| formula | symmetry | theory | remark | enthalpy of mixing ΔH_mix from the I4mm end members ZrTi3Ge2 and HfTi3Ge2 [meV/atom] |
|---|---|---|---|---|
| HfZrTi6Ge4 | #38 | SCAN | doubtful: it includes the strain energy of another functional's geometry | 0.443 |